First-principles data

We ran DFT (PBEsol) on the band of the bend of CH bonded to two C and Ru (mixed with the C-C stretch of CH bonded to two C and Ru; the 4th highest in wavenumber of 6 such; 2 modes per cell) at the reacting site after the step RuCp2 → Ru(C5H5)* + C5H5* on bare Ta(110) surface (1.2 nm² cell) (remark: not checked against measurements; the product may have lower forms) and found that its IR intensity per cell with the field normal to the surface is 0.0 km/mol.
When gaseous TiCl4(thf) (name: tetrachloro(tetrahydrofuran)titanium) is calculated with G0W0@ωB97X-D3(BJ)//ωB97X-D3(BJ) (remark: not checked against measurements), the binding energy of occupied level 25, counted from the highest, with levels of like energy grouped is 32.9 eV.
When the reaction O-AlMe(OiPr)* + O3 → O-AlMe(OCMe2-OOOH)* (oxidant's insertion; following O-H* + AlMe2(OiPr) → O-AlMe(OiPr)* + CH4; the grafted Al is bonded to one O and one OH of the surface) on hydroxyl-covered α-Al$_2$O$_3$(0001) surface bearing 15.3 bridging OH groups nm⁻² (1.37 nm² cell) is calculated with RPBE//r²SCAN+rVV10 (remark: not checked against measurements; an electron probably moves on adsorption; its electronic state is in doubt; the surface has already gained unpaired spins), the E$_{ads}$ of the unreacted molecule (negative = bound) is -0.29 eV.
When Ca solute in TiSi$_2$ (titanium disilicide) (Fddd) (rich limits set by the pure elements or spontaneous vacancies, ignoring other compounds) is calculated with RPBE on r²SCAN geometries (remark: the same calculation in r2SCAN missed its lab check), the equilibrium activation energy for diffusion by the Si vacancy mechanism, relative to its most stable site (Ti-rich limit) is 1.91 eV and the equilibrium activation energy Q for diffusion via Si vacancies in the Si-rich limit, measured from its lowest-energy site is 3.76 eV.
When Sc on Si's site next to interstitial O in 4H-SiC (P63mc) (4H polytype, charge +1, spin 1, on the quasi-cubic site of Si, about C1 symmetry, nucleus: C with 3 Si at 1.82 to 1.85 Å and 1 Sc at 2.08 Å, 3.58 Å from the atom with the most spin) is calculated with HSE06 hybrid DFT (remark: the ground state is unsure), the ¹³C Fermi contact term a is 4.13 MHz, the dipolar ¹³C hyperfine coupling constant T (A∥ = a$_{iso}$ + 2T) is 5.50 MHz, the spin density integrated over the atom's Voronoi cell is 0.104 electrons, the integrated s spin density inside the atomic PAW sphere is 0.003 electrons and the integrated p spin density inside the atomic PAW sphere is 0.060 electrons.
We ran r2SCAN meta-GGA on Si on Y's site next to interstitial O in cubic Y2O3 (Ia-3) (charge +1, C1 symmetry, local vibrational mode: the 5th highest of 5) (remark: may lie within the host's longitudinal optical band) and found that its fractional contribution of the defect's oxygen atom to the kinetic energy of the mode is 0.15, its fractional contribution of the defect's silicon atom to the kinetic energy of the mode is 0.14, its modal KE fraction (nearby O, higher value of 2) is 0.14, its squared amplitude of the normalized mass-weighted eigenvector on a nearby O atom (smaller value of 2 such atoms) is 0.08, its fraction of the mode's kinetic energy on one O atom 1.47 Å from the defect O atom is 0.07 and its fraction of the mode's kinetic energy on one O atom 1.65 Å from the defect Si atom is 0.06.
When one impact of a neutral 25 eV H atom on bare amorphous InGaZnO4 (incident along the normal, aimed at a point 0.1 Å from the highest In atom, on a line that passes 1.69 Å from O at the top and 0.10 Å from In 1.2 Å below the top, slab at 0 K, at the moment of the greatest force on the projectile) is calculated with PBEsol on r²SCAN geometries (remark: not checked against measurements; the pseudopotentials make the closest collision's repulsion too high; one trajectory, not a mean; a learned potential made the glass), the potential energy with respect to the substrate at rest and the projectile at infinite separation is 24.16 eV.
When cadmium diffusing interstitially in WN (tungsten mononitride) (Pm-3m) is calculated with optB86b-vdW on r²SCAN geometries (remark: not checked against measurements), the activation energy for migration in three dimensions is 4.68 eV, the dissolution energy of Cd at the rate-limiting saddle point (reference: bulk cadmium) is 9.15 eV, the ΔE (true interstitial − most stable form, on a host atom's site) is 0.39 eV and the diffusion barrier between interstitial sites, excluding paths that rest on a host atom's site is 4.30 eV.
We ran B3LYP-D4/C-PCM on transition state 3 of H$_3$O⁺-promoted hydrolytic cleavage of the Si-N bond in the silicon nitride model cluster Si(NH$_2$)$_2$(OH)-NHSiH$_3$, aqueous (4 further explicit waters, etchant at 1 mol/L, associative path; at this point: 2 H transfers) and found that its silicon–nitrogen separation along the bond to the leaving group is 1.736 angstrom and its imaginary frequency (absolute value) is 666 1/cm.
We ran TASK on r²SCAN geometries on S-doped 4H-SiC (P6₃mc, 3.0×10²¹ cm⁻³, 6.25% of Si sites substituted) (periodic array of neutral dopants, site beside 4 C (quasi-cubic), at the undoped r2SCAN lattice, site symmetry m, no spin-orbit coupling) (remark: not checked against measurements; other states lie between the host-like edges) and found that its calculated doping-induced band gap change between the host-like band edges is -0.089 eV.
We ran r²SCAN + T-matrix on the platinum interstitial in diamond cubic silicon (neutral) (remark: not checked against measurements; rough, as an atom is too loosely held to be harmonic) and found that its lowest phonon resonance frequency (sharp or broad resonance) in the scattering phase shifts is 0.47 THz.
When the reaction Zr* + 4 F* + Sn(acac)2(g) → Zr vacancy + ZrF3(acac)(g) + SnF(acac)(g) at a top Zr atom (originally bonded to 6 F; already out on the surface, 6.4 Å from its lattice site) on fluorinated m-ZrO$_2$(-111) with 18.0 F/nm² (in a rebuilt form of the surface, 1.33 nm² cell) is calculated with rev-vdW-DF2//r²SCAN+rVV10 (remark: r2SCAN+rVV10 missed its lab check on which materials etch; the surface has many rebuilt forms, and lower ones may exist; the surface is metastable, as it has a lower form), the overall ΔE per removed atom is 1.63 eV.
We ran RPBE at r²SCAN's lattice on fluorine replacing oxygen adjacent to carbon replacing oxygen in bixbyite indium oxide (Ia-3) (charge -1, C1 symmetry, local vibrational mode: the 2nd highest of 3) (remark: its lab check passed, but had no case like this; may lie within the host's longitudinal optical band) and found that its harmonic frequency is 658 1/cm.
We ran DFT (PBEsol) on Mo at the Σ9 (221)[1-10] symmetric tilt grain boundary in fcc Ir (one solute atom per 0.89 nm²) (remark: the same calculation in r2SCAN missed its lab check) and found that its E$_{seg}$,min (from a bulk Ir substitutional site, negative if bound) is -0.19 eV.
When an O atom (bonded to 2 In and 1 Zn; 3.35 Å from the defect) at interstitial H (charge -1; as a hydroxyl; nearest metals In at 2.4 Å, In at 2.5 Å, Zn at 2.6 Å, In at 2.7 Å and In at 2.8 Å) in amorphous In-Zn oxide (In:Zn = 2:1) is calculated with r2SCAN meta-GGA (remark: such values missed their lab check; a learned potential made the glass; it may ionize in a larger cell; metals trap two of the electrons, and in HSE06 such forms are almost never as stable as charge +1; includes a lasting rearrangement of the glass; the sign means little, as η is near 1), the C_Q(¹⁷O) is -4.19 MHz and the EFG asymmetry parameter η is 0.94.
We ran r²SCAN+rVV10 on a bilayer of HfSSe (S-Hf-Se from the bottom) on ZrS2 in AbC AbC stacking (sites lettered from the bottom, anions in capitals, strained to a common lattice) (remark: not checked against measurements) and found that its E$_{VBM}$(Γ) − E$_{vac}$ (top side) is -6.149 eV, its fraction of the VBM state localized on layer 1 from the bottom is 0.00 %, its fraction of the VBM state localized on layer 2 from the bottom is 100 %, its E$_{CBM}$(M) − E$_{vac}$ (top side) is -5.306 eV, its layer-projected weight of the conduction band minimum (CBM) on layer 1 from the bottom is 98 % and its layer-projected weight of the conduction band minimum (CBM) on layer 2 from the bottom is 2 %.
When an O atom (bonded to 4 Zn; 2.69 Å from the defect) at an O vacancy with one H 2.1 Å away (charge -1; as H on metal; the missing O was bonded to 1 Ga and 2 Zn; the metals nearest to the vacant site are Ga at 1.4 Å, Zn at 1.7 Å, Zn at 1.7 Å, Zn at 2.9 Å and Ga at 3.2 Å) in non-crystalline Ga-Zn oxide of metal composition Ga:Zn = 1:5 is calculated with LAK on r²SCAN geometries (remark: such values missed their lab check; a learned potential made the glass; metals trap two of the electrons, and in HSE06 such forms are almost never as stable as charge +1; the sign means little, as η is near 1), the C_Q(¹⁷O) is 1.64 MHz.
We ran RPBE//rev-vdW-DF2 on the step NiCl$_2$* → NiCl* + Cl* on Cl-precovered NiAl(110) (Al/Ni termination, 7.5 Cl nm⁻²) (0.94 nm² cell) (remark: the saddle has no imaginary mode on a rigid slab; the layer rearranges into a higher form than its reference, and a lower one may exist) and found that its reverse E$_a$ relative to isolated adsorbed products is 1.14 eV, its apparent activation energy relative to the gas-phase reactant is -0.37 eV and its transition-state energy relative to that on the clean surface, both referenced to the gas phase is 1.27 eV.
When a Si dangling bond (backed by two N and one O) near the interface of Si2N2O on Si(001) (3.4 Å into the amorphous Si2N2O from interface 2, total charge 0, reaction: Si• + HF → Si-F + H) is calculated with RPBE (remark: one path at one site in one model; the released atom ends up bonded, not free; an end point may not be fully relaxed; more than one step, with one saddle converged; not checked against measurements), the E$_a$,rev is 1.74 eV.
When an In atom (neighbours O at 2.09, 2.14, 2.18, 2.19, 2.20 and 2.39 Å; nearest metal Zn at 2.95 Å) in In-Ga-Zn oxide (amorphous, 2:1:3 metal atomic ratio) (defect-free, quenched sample 5) is calculated with r2SCAN meta-GGA (remark: not checked against measurements; a learned potential made the glass), the In 1s binding energy shift in the initial-state approximation, relative to the In mean in the pristine film is -0.05 eV.
We ran r²SCAN+rVV10 on the band of the Si-O stretch of OH bonded to Si (mixed with the bend of OH bonded to Si; motion of the slab's own bonds; the lower in wavenumber of 2 such; one mode per cell) at the reacting site before the step Zr-O-H* + Hf(NMe2)4 → Zr-O-Hf(NMe2)3* + HNMe2 (earlier: ZrCl4 binds at O-H and loses Cl as HCl, then H2O replaces the grafted group's Cl with OH, releasing HCl (three times)) on α-cristobalite SiO2(101) with 4.9 single silanols per nm² (1.6 nm² cell) (remark: such values missed their lab check in r2SCAN+rVV10) and found that its harmonic vibrational frequency is 931 1/cm.
We ran HISS + transition-state theory with r²SCAN prefactors on H_int in a-InGaSnZnO, In:Ga:Sn:Zn = 2:1:1:2 (145-atom sample no. 1) (remark: a learned potential made the glass; the activation energy is too high, to judge by measurements on In-Ga-Zn oxides) and found that its base-10 logarithm of the defect diffusivity in cm²/s at 100 °C in the +1 charge state is -21.5, its base-10 logarithm of the defect diffusivity in cm²/s at 200 °C in the +1 charge state is -17.2, its base-10 logarithm of the defect diffusivity in cm²/s at 300 °C in the +1 charge state is -14.4 and its base-10 logarithm of the defect diffusivity in cm²/s at 400 °C in the +1 charge state is -12.4.
We ran PBEsol + harmonic transition-state theory on rescaled r²SCAN geometries and vibrations on fluorine diffusing interstitially in IrSi (iridium monosilicide) (Pnma) (at rest F takes a site of Si and pushes that atom out, in the fastest direction, along [010]) (remark: not checked against measurements; the barrier along one axis is at rougher settings; one hop wasn't confirmed by a DFT saddle, so a barrier may be higher; most of the impurity would be trapped at vacancies, so a measured diffusivity would be lower) and found that its base-10 logarithm of the diffusivity D (m²/s) at 100 °C is -12.7, its base-10 logarithm of the diffusivity D (m²/s) at 400 °C is -10.3, its base-10 logarithm of the diffusivity D (m²/s) at 800 °C is -9.1, its activation energy for diffusion from the Arrhenius slope at 400 °C is 0.40 eV and its log10 of the diffusion pre-exponential factor D$_0$ (m²/s) at 400 °C is -7.2.
When amorphous In-Ga oxide (In:Ga = 1:1) (defect-free) is calculated with LAK ΔSCF on r²SCAN geometries (remark: such values missed their lab check; a learned potential made the glass), the Δ⟨E$_B$(O 1s) − E$_B$(Ga 2p)⟩ relative to crystalline β-Ga$_2$O$_3$, mean of 8 quenched samples is -0.30 eV, the lowest of 8 quenched samples, change in the mean E$_B$(O 1s) − E$_B$(Ga 2p) relative to crystalline β-Ga$_2$O$_3$ is -0.40 eV, the maximum over 8 quenched samples of the change in the average O 1s minus Ga 2p binding-energy separation relative to crystalline β-Ga$_2$O$_3$ is -0.17 eV, the 1σ scatter of the shift in mean BE(O 1s) − mean BE(Ga 2p) over 8 quenched structures is 0.08 eV, the change in mean BE difference (O 1s minus In 3d) relative to crystalline In$_2$O$_3$, 8-sample quench average is 0.10 eV and the minimum over 8 quenched samples of the change in the average O 1s minus In 3d binding-energy separation relative to crystalline In$_2$O$_3$ is 0.01 eV.
When the silicon interstitial in ZnMgSe$_2$ (P-4m2) (an ordered alloy) is calculated with HSE06 hybrid DFT (remark: a lower state may be missing; a charge may not be stable; the host's gap may be too narrow; this method missed its lab check), the ε(+1/+2) − E$_v$ is 1.59 eV, the E$_c$ − ε(+1/+2) is 1.35 eV, the ε(0/+1) − E$_v$ is 1.60 eV, the E$_c$ − ε(0/+1) is 1.34 eV, the ε(-2/0) − E$_v$ is 2.89 eV and the E$_c$ − ε(-2/0) is 0.05 eV.
When the reaction SiHCl3* → SiCl3* + H* on Si-terminated Mo3Si(110) precovered with 11.8 N per nm² (1.35 nm² cell) is calculated with rev-vdW-DF2 (remark: this method missed its lab check on clean surfaces' barriers; the surface itself rearranges; the layer rearranges into a lower form than its reference; the layer rearranges into a higher form than its reference, and a lower one may exist; the layer has a lower arrangement that the search missed; counts from the reactant's rearranged layer; may include a further rebuilding of the surface), the reverse E$_a$ relative to isolated adsorbed products is 1.95 eV.
We ran PBEsol on HSE06 geometries on osmium replacing hafnium in baddeleyite-type hafnium oxide (charge +2, spin 1, about C1 symmetry, nucleus: O with 1 Os at 2.01 Å and 3 Hf at 2.19 to 2.32 Å, 2.01 Å from the atom with the most spin) and found that its ¹⁷O Fermi contact term is -2.07 MHz, its axial component of the ¹⁷O hyperfine tensor, (A∥ − A$_{iso}$)/2 is -4.09 MHz, its electric quadrupole interaction constant eQV_zz/h of O-17 is -5.20 MHz and its spin density integrated over the atom's Voronoi cell is 0.080 electrons.
When the addition reaction CrO$_2$Cl$_2$ + CH$_3$OH → Cr(OHCH$_2$O)(OH)Cl$_2$ in the gas phase is calculated with PW6B95-D3(BJ)//ωB97X-D3(BJ) (remark: not checked against measurements), the ΔH$_{rxn}$ at 298 K is -233.0 kJ/mol.
When scandium replacing magnesium adjacent to nitrogen replacing oxygen in MgO (magnesium oxide) (Fm-3m) (charge 0, atom: Mg with 1 N at 2.10 Å and 5 O at 2.12 to 2.13 Å, 2.1 Å from the defect) is calculated with r²SCAN ΔSCF (remark: such values missed their lab check, which had only other elements; the frozen core may make Mg's shifts 10 to 20% too large), the Mg 2p core-level shift (CLS) referenced to the ideal bulk crystal is -0.47 eV, the Mg 2p BE shift due to initial-state effects, relative to the perfect lattice is -0.36 eV and the screening contribution to the Mg 2p binding-energy shift with respect to the pristine crystal is -0.11 eV.
When CH$_3$ adsorbed on silicon-terminated RhSi(011) with the MnP structure (lattice axes b < a < c) and a precoverage of 20.2 Rh per nm² (1.58 nm² cell) is calculated with r²SCAN+rVV10//rev-vdW-DF2 (remark: the same calculation in rev-vdW-DF2 missed its lab check on clean surfaces), the adsorption energy E$_{ads}$ (negative = bound) is -2.23 eV and the ΔE$_{ads}$ relative to the clean surface (positive = weaker adsorption) is 0.35 eV.
When the aqueous oxidation of the Si-H bond of Si-H on the dimer of a nine-atom cage cut from Si(100) and capped with H (a cluster model of silicon) by peracetic acid with HF (3 further explicit waters, etchant at 1 mol/L, its parts already together, one-step oxidation) is calculated with ωB97M-V/SMD//B3LYP-D4 (remark: this method missed its lab check; the change with temperature is unreliable), the ΔG‡(80 °C, largest rise from reactants or any earlier minimum) is 144.2 kJ/mol and the base-10 logarithm of the per-bond Eyring rate in s⁻¹ at 80 °C and a pre-associated etchant concentration of 1 mol L⁻¹ is -8.5.
When the TiN/o-Hf$_{0.5}$Zr$_{0.5}$O$_2$/TiN stack in short circuit ((001)-oriented Pca2_1 film, Ti-terminated (111) electrodes) (8 cation planes thick, ordered alloy, rock-salt TiN strained to fit the film, abrupt single-domain model, polarization counted from cubic fluorite, polarized from bottom to top, with one added O atom between cation planes 5 and 6 from the bottom, one per 79 Å², neutral cell, planes counted from the interface that the polarization points away from) is calculated with r²SCAN+rVV10 (remark: not checked against measurements; the added atom left the layer that it was put in; the film became distorted at an interface), the shift of the local bands in cation layer 7 caused by the defect, measured from the Fermi energy is -0.12 eV and the shift of the local bands in cation layer 8 caused by the defect, measured from the Fermi energy is -0.02 eV.